DFT results

Cs2NiBi2 in #63 / GGA-PBE / enthalpy of formation -0.23 eV per atom